| Formula | Symmetry | Case | Method | Computed bandgap [eV] |
|---|---|---|---|---|
| Mg4Rh3Cu intermetallic | I4/mmm | (100) surface plane, 4.4 Å thick film | HISS | 0.0 |